First-principles data

| Compound | Symmetry | Case | Method | Remark | Total energy relative to the ferromagnetically initialized calculation [meV per Mn atom] |
|---|---|---|---|---|---|
| MnPt2Pd8 | C2/m | NSP calculation | hybrid DFT (HSE06) | doubtful: it includes the strain energy of another functional's geometry | 4421 |